Relaxed structures from a DFT study of Cu on In's site at the In core of the Lomer edge dislocation in InP (F-43m)

They can include metastable forms and reference structures, such as a clean host or a free molecule. Learned potentials proposed many of the starting structures, and made any amorphous part.

The defect in the dipole's cell (CuIn279P280, charge +3, net moment 1 μB), relaxed in r2SCAN:
560
Lattice="20.6708 -20.9767 -2.0937 20.6722 20.9767 2.0832 0 0 16.707" pbc="T T T"
In 20.695 -18.759 -0.005
P 22.858 -17.259 -0.007
P 18.723 -17.205 -0.004
In 21.264 -12.778 -0.009
In 25.409 -12.823 -0.018
In 17.208 -12.648 -0.004
In 13.128 -12.452 -0.003
P 27.553 -11.353 -0.011
P 23.356 -11.28 -0.013
P 19.281 -11.202 -0.007
P 11.017 -11.096 -0.003
P 15.226 -11.097 -0.004
In 8.924 -6.941 -0.008
In 13.088 -6.918 -0.02
In 17.199 -6.837 -0.002
In 21.211 -6.749 -0.005
In 25.36 -6.74 -0.007
In 29.58 -6.651 -0.008
In 33.799 -6.648 -0.009
P 10.991 -5.544 -0.038
P 6.944 -5.409 -0.011
P 15.104 -5.434 0.006
P 19.127 -5.229 -0.004
P 23.237 -5.227 -0.006
P 27.412 -5.176 -0.007
P 35.966 -5.173 -0.009
P 31.689 -5.059 -0.008
In 9.64 -1.198 -0.004
In 12.371 -1.133 0.029
In 1.546 -0.765 -0.001
In 5.686 -0.846 -0.003
In 16.343 -0.833 0.001
In 20.489 -0.76 -0.004
In 24.691 -0.733 -0.006
In 38.688 -0.734 -0.009
In 28.968 -0.646 -0.007
In 34.411 -0.647 -0.008
P 9.099 -2.616 2.048
P 12.947 -2.614 2.037
P 20.228 -20.204 2.083
In 23.12 -15.784 2.081
In 18.996 -15.739 2.085
P 25.285 -14.326 2.078
P 21.107 -14.25 2.081
P 17.11 -14.074 2.087
In 19.301 -9.759 2.083
In 23.374 -9.777 2.08
In 27.549 -9.801 2.08
In 11.017 -9.699 2.084
In 15.215 -9.692 2.08
P 8.914 -8.329 2.084
P 13.11 -8.315 2.073
P 17.269 -8.254 2.085
P 25.451 -8.262 2.081
P 21.321 -8.231 2.081
P 29.617 -8.208 2.08
In 11.024 -4.196 2.074
In 7.031 -4.018 2.093
In 15.014 -4.015 2.095
In 18.913 -3.768 2.085
In 23.022 -3.741 2.083
In 27.263 -3.662 2.081
In 36.116 -3.661 2.08
In 31.689 -3.509 2.08
P 5.249 -2.271 2.092
P 16.794 -2.267 2.088
P 20.882 -2.216 2.084
P 25.045 -2.204 2.083
P 38.334 -2.203 2.079
P 29.361 -2.114 2.081
P 34.017 -2.114 2.08
In 8.535 2.023 2.075
In 13.524 2.041 2.083
In 4.21 2.188 2.083
In 17.833 2.2 2.082
In 22.013 2.22 2.083
In 26.102 2.253 2.083
In 37.278 2.252 2.079
In 29.914 2.76 2.082
In 33.466 2.76 2.082
P 11.025 3.226 2.08
P 6.474 3.595 2.083
P 15.576 3.617 2.089
P 19.856 3.728 2.084
P 23.986 3.772 2.084
P 27.808 4.075 2.083
P 35.573 4.075 2.082
P 31.691 4.475 2.082
In 8.945 8.016 2.082
In 13.098 8.024 2.083
In 17.315 8.18 2.083
In 21.453 8.213 2.083
In 25.499 8.328 2.083
In 29.578 8.524 2.082
P 11.019 9.61 2.083
P 15.159 9.634 2.084
P 19.366 9.717 2.084
P 23.436 9.787 2.08
P 27.479 9.876 2.083
In 17.35 14.243 2.084
In 21.5 14.235 2.084
In 25.521 14.162 2.074
P 19.473 15.755 2.084
P 23.581 15.753 2.085
In 20.696 -18.759 4.172
P 22.858 -17.258 4.169
P 18.723 -17.205 4.171
In 21.262 -12.778 4.172
In 25.408 -12.822 4.176
In 17.2 -12.639 4.175
In 13.127 -12.449 4.175
P 27.553 -11.353 4.171
P 23.355 -11.28 4.173
P 19.28 -11.202 4.172
P 11.018 -11.09 4.176
P 15.219 -11.083 4.175
In 8.935 -6.939 4.176
In 13.103 -6.938 4.175
In 17.202 -6.835 4.172
In 21.214 -6.751 4.169
In 25.361 -6.74 4.169
In 29.58 -6.651 4.168
In 33.798 -6.649 4.168
P 11.018 -5.565 4.175
P 6.934 -5.433 4.176
P 15.107 -5.436 4.173
P 19.132 -5.231 4.171
P 23.238 -5.227 4.17
P 27.413 -5.176 4.169
P 35.966 -5.173 4.168
P 31.689 -5.06 4.168
In 12.515 -1.36 4.173
In 9.543 -1.348 4.174
In 1.56 -0.763 4.176
In 5.72 -0.834 4.174
In 16.325 -0.828 4.172
In 20.478 -0.762 4.172
In 24.686 -0.733 4.171
In 38.693 -0.733 4.167
In 28.966 -0.646 4.17
In 34.413 -0.647 4.168
P 7.99 0.615 4.171
P 14.054 0.616 4.173
P 3.759 0.746 4.175
P 18.284 0.753 4.172
P 22.48 0.774 4.171
P 26.697 0.832 4.171
P 36.683 0.832 4.168
P 30.574 1.379 4.17
P 32.807 1.38 4.169
In 11.024 4.83 4.173
In 6.665 5.106 4.171
In 15.388 5.123 4.173
In 19.594 5.205 4.172
In 23.711 5.237 4.172
In 27.694 5.508 4.171
In 35.686 5.508 4.169
In 31.69 5.826 4.17
P 8.921 6.448 4.173
P 13.123 6.454 4.173
P 17.434 6.671 4.173
P 21.608 6.738 4.172
P 25.596 6.9 4.172
P 29.586 7.14 4.172
P 33.794 7.14 4.17
In 11.019 11.174 4.173
In 15.162 11.185 4.173
In 19.344 11.218 4.172
In 23.417 11.232 4.168
In 27.483 11.276 4.169
P 17.261 12.724 4.173
P 25.449 12.741 4.163
P 13.09 12.773 4.173
P 21.397 12.76 4.172
In 19.687 17.238 4.173
In 23.8 17.211 4.173
P 21.828 18.761 4.173
P 20.219 -20.203 6.259
In 23.126 -15.789 6.261
In 18.999 -15.741 6.26
P 21.112 -14.254 6.261
P 25.301 -14.346 6.267
P 17.113 -14.076 6.26
In 19.299 -9.758 6.261
In 23.371 -9.77 6.258
In 27.55 -9.798 6.258
In 11.016 -9.699 6.268
In 15.213 -9.69 6.27
P 8.913 -8.328 6.268
P 13.108 -8.313 6.278
P 17.267 -8.253 6.26
P 25.451 -8.26 6.258
P 21.317 -8.227 6.259
P 29.618 -8.206 6.257
In 11.023 -4.196 6.278
In 7.031 -4.018 6.259
In 15.012 -4.014 6.251
In 18.913 -3.768 6.257
In 23.022 -3.741 6.258
In 27.263 -3.663 6.257
In 36.116 -3.661 6.256
In 31.689 -3.509 6.257
P 9.098 -2.616 6.299
P 12.945 -2.613 6.311
P 5.248 -2.27 6.257
P 16.794 -2.267 6.256
P 20.882 -2.216 6.259
P 25.045 -2.205 6.258
P 38.334 -2.203 6.255
P 29.361 -2.114 6.258
P 34.017 -2.114 6.256
In 8.533 2.027 6.266
In 13.524 2.041 6.263
In 4.21 2.189 6.266
In 17.833 2.2 6.262
In 22.013 2.22 6.26
In 26.102 2.253 6.259
In 37.277 2.253 6.256
In 29.914 2.76 6.258
In 33.466 2.76 6.258
P 11.025 3.227 6.265
P 6.473 3.598 6.258
P 15.577 3.617 6.256
P 19.856 3.728 6.26
P 23.986 3.772 6.259
P 27.808 4.075 6.258
P 35.573 4.076 6.257
P 31.691 4.475 6.258
In 8.944 8.017 6.265
In 13.099 8.024 6.262
In 17.316 8.18 6.262
In 21.456 8.215 6.26
In 25.501 8.331 6.259
In 29.579 8.528 6.259
P 11.019 9.61 6.263
P 15.16 9.634 6.262
P 19.367 9.717 6.261
P 23.438 9.791 6.26
P 27.48 9.883 6.26
In 25.511 14.146 6.26
In 17.349 14.242 6.261
In 21.5 14.235 6.26
P 19.472 15.755 6.26
P 23.582 15.751 6.259
In 20.698 -18.762 8.348
P 22.865 -17.266 8.35
P 18.726 -17.207 8.348
In 21.263 -12.776 8.348
In 25.407 -12.817 8.346
In 17.207 -12.648 8.35
P 27.554 -11.352 8.347
P 23.354 -11.276 8.347
P 19.28 -11.202 8.349
In 17.198 -6.836 8.347
In 21.21 -6.747 8.347
In 25.36 -6.738 8.346
In 29.581 -6.649 8.345
In 33.799 -6.648 8.345
P 15.103 -5.433 8.339
P 19.126 -5.228 8.347
P 23.236 -5.226 8.347
P 27.412 -5.175 8.346
P 35.966 -5.172 8.345
P 31.689 -5.059 8.345
In 9.637 -1.193 8.349
In 12.368 -1.129 8.317
In 16.343 -0.833 8.344
In 20.489 -0.761 8.347
In 24.691 -0.733 8.347
In 38.688 -0.734 8.344
In 28.968 -0.646 8.346
In 34.411 -0.647 8.345
P 7.908 0.616 8.338
P 14.129 0.638 8.343
P 3.736 0.744 8.35
P 18.299 0.75 8.347
P 22.488 0.775 8.347
P 26.7 0.832 8.347
P 36.68 0.833 8.344
P 30.574 1.38 8.346
P 32.807 1.38 8.346
In 15.385 5.114 8.349
In 19.595 5.206 8.347
In 23.712 5.237 8.347
In 27.694 5.507 8.346
In 35.687 5.507 8.345
In 31.69 5.825 8.346
P 17.431 6.666 8.349
P 21.608 6.738 8.348
P 25.597 6.9 8.346
P 29.587 7.139 8.346
P 33.795 7.139 8.346
In 19.345 11.219 8.349
P 17.261 12.724 8.35
P 21.397 12.76 8.348
In 19.688 17.238 8.348
In 23.8 17.211 8.346
P 21.828 18.762 8.347
In 13.127 -12.453 8.352
P 11.017 -11.096 8.354
P 15.226 -11.097 8.351
In 8.923 -6.94 8.361
In 13.085 -6.915 8.372
P 10.988 -5.54 8.392
P 6.944 -5.407 8.365
In 1.547 -0.765 8.354
In 5.687 -0.844 8.352
In 11.024 4.83 8.353
In 6.681 5.069 8.367
P 8.921 6.442 8.355
P 13.124 6.452 8.351
In 11.02 11.176 8.351
In 15.163 11.186 8.35
In 23.417 11.233 8.352
In 27.483 11.276 8.35
P 25.449 12.742 8.357
P 13.091 12.774 8.35
P 12.938 -2.626 10.342
P 20.237 -20.207 10.437
In 23.126 -15.787 10.435
In 19 -15.743 10.437
P 21.111 -14.253 10.435
P 25.295 -14.336 10.433
P 17.114 -14.079 10.438
In 19.299 -9.756 10.437
In 23.371 -9.769 10.434
In 27.549 -9.797 10.434
In 11.011 -9.703 10.444
In 15.222 -9.701 10.44
P 8.907 -8.336 10.445
P 13.114 -8.33 10.444
P 25.45 -8.259 10.434
P 17.266 -8.249 10.438
P 21.317 -8.225 10.435
P 29.618 -8.205 10.434
In 7.079 -3.96 10.439
In 15.021 -4.031 10.427
In 18.914 -3.768 10.436
In 23.024 -3.741 10.435
In 27.263 -3.662 10.434
In 36.116 -3.661 10.433
In 31.689 -3.509 10.434
P 5.232 -2.275 10.439
P 16.791 -2.27 10.435
P 20.883 -2.217 10.435
P 25.046 -2.204 10.435
P 38.334 -2.203 10.432
P 29.362 -2.114 10.435
P 34.018 -2.113 10.433
In 13.51 2.049 10.407
In 4.216 2.176 10.441
In 17.834 2.205 10.427
In 22.014 2.221 10.434
In 26.103 2.253 10.435
In 37.28 2.252 10.432
In 29.915 2.76 10.434
In 33.467 2.76 10.434
P 11.024 3.211 10.434
P 15.574 3.615 10.442
P 19.857 3.73 10.436
P 23.987 3.773 10.436
P 27.809 4.075 10.434
P 35.575 4.075 10.433
P 31.692 4.475 10.434
In 8.947 8.017 10.441
In 13.099 8.024 10.438
In 17.315 8.179 10.437
In 21.453 8.212 10.438
In 25.499 8.327 10.435
In 29.578 8.524 10.436
P 11.02 9.611 10.439
P 15.16 9.633 10.438
P 19.366 9.716 10.437
P 23.435 9.787 10.439
P 27.478 9.876 10.436
In 17.35 14.243 10.438
In 21.5 14.234 10.436
In 25.521 14.163 10.447
P 19.472 15.755 10.437
P 23.58 15.753 10.433
In 10.971 -4.143 10.491
P 9.093 -2.469 10.493
In 8.552 1.921 10.462
P 6.502 3.545 10.465
In 20.699 -18.763 12.525
P 22.866 -17.267 12.519
P 18.727 -17.208 12.524
In 21.264 -12.776 12.523
In 25.407 -12.817 12.52
In 17.208 -12.65 12.527
In 13.129 -12.455 12.528
P 27.554 -11.352 12.521
P 23.354 -11.276 12.521
P 19.28 -11.201 12.525
P 11.017 -11.101 12.529
P 15.227 -11.099 12.527
In 8.9 -6.938 12.53
In 13.107 -6.934 12.528
In 17.198 -6.832 12.526
In 21.211 -6.748 12.524
In 25.361 -6.738 12.523
In 29.581 -6.649 12.522
In 33.799 -6.648 12.522
P 10.998 -5.575 12.529
P 6.94 -5.385 12.53
P 15.102 -5.425 12.526
P 19.128 -5.228 12.525
P 23.237 -5.226 12.524
P 27.413 -5.175 12.523
P 35.966 -5.173 12.521
P 31.689 -5.059 12.522
Cu 9.043 -1.655 12.526
In 12.876 -1.49 12.527
In 5.745 -0.858 12.527
In 1.567 -0.772 12.53
In 16.39 -0.824 12.526
In 20.497 -0.766 12.525
In 24.692 -0.733 12.524
In 38.697 -0.734 12.52
In 28.969 -0.646 12.523
In 34.414 -0.646 12.522
P 8.113 0.384 12.52
P 3.777 0.727 12.528
P 14.084 0.662 12.526
P 18.314 0.772 12.525
P 22.489 0.778 12.525
P 26.701 0.833 12.524
P 36.687 0.832 12.521
P 30.576 1.379 12.523
P 32.809 1.38 12.523
In 11.028 4.817 12.526
In 6.673 5.085 12.526
In 15.386 5.121 12.526
In 19.593 5.205 12.525
In 23.711 5.236 12.524
In 27.693 5.506 12.523
In 35.689 5.505 12.522
In 31.691 5.824 12.523
P 8.925 6.439 12.527
P 13.122 6.45 12.526
P 17.433 6.669 12.526
P 21.607 6.736 12.526
P 25.596 6.898 12.524
P 29.586 7.136 12.523
P 33.796 7.136 12.523
In 11.02 11.177 12.527
In 15.163 11.186 12.526
In 19.344 11.218 12.526
In 23.417 11.234 12.527
In 27.477 11.27 12.525
P 17.261 12.724 12.526
P 25.449 12.742 12.531
P 13.091 12.774 12.527
P 21.396 12.76 12.524
In 19.686 17.237 12.526
In 23.796 17.205 12.524
P 21.827 18.759 12.524
P 20.219 -20.203 14.614
In 23.127 -15.79 14.608
In 19.001 -15.744 14.613
P 21.113 -14.255 14.609
P 25.302 -14.348 14.597
P 17.115 -14.079 14.615
In 19.299 -9.756 14.613
In 23.371 -9.77 14.61
In 27.55 -9.798 14.609
In 11.012 -9.702 14.613
In 15.223 -9.701 14.615
P 8.907 -8.336 14.614
P 13.114 -8.33 14.613
P 25.451 -8.259 14.611
P 17.266 -8.249 14.613
P 21.317 -8.226 14.612
P 29.618 -8.206 14.61
In 10.975 -4.148 14.573
In 7.082 -3.962 14.624
In 15.023 -4.032 14.626
In 18.915 -3.769 14.614
In 23.024 -3.741 14.613
In 27.263 -3.662 14.612
In 36.116 -3.661 14.609
In 31.689 -3.509 14.611
P 9.098 -2.474 14.555
P 5.236 -2.276 14.616
P 16.792 -2.27 14.616
P 20.884 -2.216 14.616
P 25.046 -2.204 14.613
P 38.334 -2.203 14.609
P 29.362 -2.114 14.612
P 34.018 -2.113 14.61
In 8.557 1.916 14.586
In 13.51 2.049 14.645
In 4.217 2.174 14.615
In 17.833 2.204 14.624
In 22.014 2.221 14.615
In 26.103 2.253 14.613
In 37.28 2.251 14.609
In 29.915 2.76 14.611
In 33.468 2.76 14.612
P 11.025 3.21 14.618
P 6.505 3.54 14.584
P 15.574 3.614 14.611
P 19.857 3.729 14.615
P 23.987 3.772 14.613
P 27.809 4.075 14.612
P 35.575 4.074 14.611
P 31.692 4.474 14.612
In 8.947 8.017 14.612
In 13.099 8.024 14.614
In 17.315 8.179 14.615
In 21.453 8.212 14.614
In 25.498 8.325 14.613
In 29.576 8.522 14.612
P 11.02 9.611 14.615
P 15.159 9.634 14.614
P 19.365 9.717 14.615
P 23.435 9.786 14.613
P 27.476 9.873 14.613
In 17.349 14.243 14.615
In 21.5 14.234 14.613
In 25.531 14.173 14.613
P 19.472 15.754 14.614
P 23.578 15.751 14.613
P 12.94 -2.627 14.711
P 7.909 0.611 16.707
P 14.128 0.638 16.709
P 3.735 0.744 16.706
P 18.299 0.75 16.704
P 22.488 0.776 16.702
P 26.7 0.833 16.701
P 36.68 0.833 16.698
P 30.574 1.38 16.7
P 32.807 1.38 16.7
In 11.024 4.829 16.699
In 6.682 5.066 16.683
In 15.385 5.114 16.703
In 19.594 5.205 16.703
In 23.71 5.236 16.702
In 27.693 5.505 16.701
In 35.689 5.505 16.7
In 31.691 5.824 16.7
P 8.921 6.441 16.698
P 13.123 6.451 16.702
P 17.431 6.666 16.703
P 21.607 6.737 16.702
P 25.596 6.898 16.702
P 29.586 7.136 16.701
P 33.796 7.136 16.7
In 11.02 11.176 16.703
In 15.162 11.186 16.703
In 19.345 11.219 16.703
In 23.418 11.235 16.699
In 27.478 11.27 16.701
P 17.26 12.724 16.703
P 25.449 12.742 16.695
P 13.09 12.774 16.703
P 21.397 12.76 16.702
In 19.687 17.238 16.702
In 23.798 17.205 16.702
P 21.828 18.759 16.702
